According to HSE06, a sheet of SbSeCl has an ionisation energy of 6.43 eV.
At the GGA-PBEsol level, a (100)-oriented CaZrP surface in No. 129 (10.2 Å film) shows a WF of 3.42 eV.